Calculated properties

| compound | space group | method | heat of formation [eV/atom] |
|---|---|---|---|
| LiBa4W2N7 | P2/c, no. 13 | r²SCAN+rVV10 | -1.1 |